| Crystal | Symmetry | Case | Theory | Remark | Result |
|---|---|---|---|---|---|
| CdHg2Te3 | F222 | (110) surface, 4.5 Å film | r2SCAN meta-GGA | doubtful | density of states N(E) averaged over approximately EF ± 0.2 eV 0.340 states/eV per atom |
| ScAs | - | (001) film, about 14 Å thick, with Y for the outermost Sc | N12-SX | doubtful | work function 3.73 eV |